DFT results

Q: What does DFT-PBE give for AlInN2 (P-4m2) (remark: doubtful: it includes the strain energy of another functional's geometry)?
A: The energy of mixing ΔE_mix (reference states: AlN and InN, both in space group F-43m) is 61.87 meV per atom.